Calculated properties

## HfO2 (Pca21), Ta on Hf's site next to Y on Hf's site, charge -1, spin 1/2, about C1 symmetry, nucleus: Hf with 7 O at 2.04 to 2.23 Å, 3.45 Å from the atom with the most spin
PBEsol on HSE06 geometries results
remark: the electron may be partly the host's own
integrated spin magnetization in the atom's Voronoi volume: 0.013 electrons

## O-vacancy–H complex near the interface of HfO2 on SiO2 on Si(001), a-SiO2, 0.1 Å from interface 1 = upper Si(001) surface in contact with SiO2
HISS results
remark: one site in one model; a metastable level in HSE06; the same calculation in HSE06 missed its lab check
Et − Ev (+1/0), Si: 1.03 eV
Et − Ev (0/-1), Si: 1.10 eV

## OH-terminated AlN(0001) with H2O replacing OH on one in four of the top Al atoms, surface O atom (bonded to H and Al, and to Hf of the adsorbate; donating an H bond to O; 0.1 Å above the adsorbate-free surface's top heavy atom) beside intact adsorbed Hf(NMe2)4, at a coverage of 1.00/nm²
r2SCAN ΔSCF on r2SCAN+rVV10 geometries results
remark: its lab check passed, but had no case like this; the slab has an unscreened polarization field; the surface is metastable, as it has a lower form; the slab's own field lowers the top's lines by roughly 0.55 eV against the substrate's; at best metastable, as a reacted form is lower
BE(O 1s) relative to E_vac of the surface prior to adsorption (single-line experimental calibration): 536.15 eV

## melt-quenched amorphous InGaZnO4 (quench rate 3 K/ps), H atom (neighbours In at 1.77 Å (which has 3 O), Ga at 1.94 Å (4 O); nearest O at 2.30 and 2.65 Å) at an O vacancy with one H 2.5 Å away (charge 0; as H on metal; the missing O was bonded to 3 In; the metals nearest to the vacant site are In at 2.1 Å, In at 2.1 Å, In at 2.2 Å, Zn at 2.9 Å and Ga at 3.5 Å)
HSE06 on r2SCAN geometries results
remark: not checked against measurements; a learned potential made the glass; it may ionize in a larger cell; this form is never the stable one in HSE06
isotropic ¹H HFCC: 101 MHz
¹H A-tensor principal value (smallest by absolute value): 98.0 MHz
second-strongest principal hyperfine coupling to the hydrogen-1 nucleus: 100 MHz
principal ¹H hyperfine coupling constant of greatest magnitude: 104 MHz

## gaseous LaMe, name: methyllanthanum
binary-encounter-Bethe (BEB) theory on G0W0 levels//ωB97X-D3(BJ) results
remark: not checked against measurements
peak value of the total electron ionisation cross-section Q_ion: 12.4 Å²
peak position of the electron-impact ionization cross section: 46 eV

## the reaction Co(CO)3(NO)* → Co(CO)3* + NO* on Co/Si-terminated CoSi(100) precovered with 13.7 Si per nm², 1.17 nm² cell
harmonic transition-state theory on rev-vdW-DF2 results
remark: this method missed its lab check on clean surfaces' barriers; the surface itself rearranges; may be too fast, as any rise to the separated fragments isn't counted
log10 of the fraction of gas-phase collisions with the surface that lead to reaction at 300 °C: 0.0

## non-crystalline In-Zn oxide of metal composition In:Zn = 1:5, O atom (of a hydroxyl; neighbours Zn at 1.97 Å (which has 4 O), Zn at 2.09 Å (4 O), Zn at 2.22 Å (5 O); H at 0.993 Å; 0.99 Å from the defect) at interstitial H (charge +1; as a hydroxyl; nearest metals Zn at 2.3 Å, Zn at 2.4 Å, Zn at 2.5 Å, Zn at 2.5 Å and Zn at 2.8 Å)
r2SCAN with half a core hole results
remark: such values missed their lab check; a learned potential made the glass
O K-edge XAS onset shift vs. the same atom in the defect-free structure: 1.43 eV
O K-edge XAS centroid shift vs. the same atom in the defect-free structure: 1.30 eV

## RuAl (Pm-3m), randomly placed Zn atoms on Ru sites, 11.8 per 100 lattice sites, or 24% of the Ru sites
DFT (PBEsol) results
smallest nearest-neighbour separation between zinc atoms: 2.82 Å
shortest Zn–Ru distance: 2.71 Å
shortest Zn–Al distance: 2.51 Å
smallest nearest-neighbour separation between ruthenium atoms: 2.92 Å
shortest Ru–Al distance: 2.44 Å
smallest nearest-neighbour separation between aluminum atoms: 2.70 Å

## the aqueous cleavage of the Zn-O bond of Zn(OH)(H2O)2-OGa(OH)2(H2O) (a cluster model of an oxide of In, Ga, Zn or Sn, such as IGZO or ITO) by oxalic acid, 3 further explicit waters, etchant at 1 mol/L, a path on which the metal first binds the new group
ωB97M-V/SMD//B3LYP-D4 results
remark: this method missed its lab check; the metal has fewer neighbors than in many solids, so may react far more easily than its film; the metal may hold too few waters; ωB97M-V's barriers on metals are below measured ones; forms with a further bridge, which can be much lower, were left out
gas-phase electronic term ΔE‡_gas of the Gibbs energy of activation at 25 °C: 22.5 kJ/mol
implicit-solvent correction to the activation free energy at 25 °C: -7.1 kJ/mol
ZPE correction to the activation free energy at 25 °C: 8.6 kJ/mol
ΔH‡_thermal (25 °C, excl. ZPE): -6.1 kJ/mol
entropy correction (-TΔS) to the Gibbs activation energy at 25 °C: 13.0 kJ/mol

## TaN(001)–amorphous Al2O3–TaN(001) junction with O added at an areal density of 4.8 nm⁻², F on O's site (2.1 Å into the amorphous Al2O3 from the electrode's outer plane; nearest its centre are F at 0.0 Å, Al at 1.9 Å and Ta at 2.2 Å) in a stack
PBEsol on r2SCAN geometries results
remark: atoms' shifts narrowly missed their lab check; one small model of the interface; the stack has a lower, rebuilt form
initial-state Al 2p XPS shift produced by the defect at a single atomic site 3.1 Å from its center: 0.13 eV
initial-state N 1s XPS shift produced by the defect at a single atomic site 3.2 Å from its center: 0.02 eV
initial-state O 1s XPS shift produced by the defect at a single atomic site 3.2 Å from its center: 0.00 eV

## acac ligand detachment from Ir(acac)3* to give Ir(acac)2* + acac* on Ir(211) with H preadsorbed at 5.5 × 10¹⁴ atoms/cm², 1.82 nm² cell, acac: acetylacetonate
harmonic transition-state theory on optB88-vdW//rev-vdW-DF2 results
remark: the same calculation in rev-vdW-DF2 missed its lab check on clean surfaces' barriers; any barrier to entering the layer is left out; DFT didn't follow the whole path; may be too fast, as any rise to the separated fragments isn't counted
decadic logarithm of the reactive sticking coefficient at 300 °C in the absence of blocking by the layer: -0.2

## cubic diamond (carbon), tin-vacancy complex, μ_tot(q = 0) = 2 μB, μ_tot(q = -1) = 1 μB
DFT (r2SCAN) results
remark: from an extrapolated curve; such values missed their lab check
relaxation energy in charge state -1, from the equilibrium geometry of charge state 0: 0.02 eV
electron–phonon coupling strength (Huang–Rhys factor) in charge state -1, from the geometry of charge state 0: 0.19